{"compound": "O at the Σ7 (321)[-111] symmetric tilt grain boundary in bcc Mo", "system": "one solute atom per 0.93 nm²", "method": "DFT (PBEsol)", "remark": "the same calculation in r2SCAN missed its lab check", "energy change on moving the solute from an interstitial site in bulk Mo to the most stable segregation site [eV]": -2.36}